Calculations on TiAuZnAl (space group F-43m, #216) with AM05 yield a density of states within about 0.2 eV of the Fermi level of 0.961 states/eV per atom and a mean Fermi velocity of 2.273 10⁵ m/s.